first transition state in the aqueous cleavage of the Si-P bond of Si(OH)3-PH2 (a cluster model of phosphorus-doped silicon) by F⁻, 3 further explicit waters, etchant at 1 mol/L, associative path; at this point: Si-F forms by ωB97M-V/SMD//B3LYP-D4 -> Wiberg bond index of the Si–P bond to the leaving group 0.87, IAO charge on the central Si atom 1.64 e, IAO-derived partial atomic charge on the P being displaced -0.22 e, Wiberg bond index (WBI) for the incipient Si–F bond 0.20
second transition state in the aqueous cleavage of the Si-P bond of SiH2(OH)-PH2 (a cluster model of phosphorus-doped silicon) by F⁻ with NH4⁺, 3 further explicit waters, etchant at 1 mol/L, its parts already together, associative path; at this point: Si-P breaks by ωB97M-V/SMD//B3LYP-D4 -> Wiberg bond index of the Si–P bond to the leaving group 0.25, IAO charge on the central Si atom 1.35 e, IAO-derived partial atomic charge on the P being displaced -0.60 e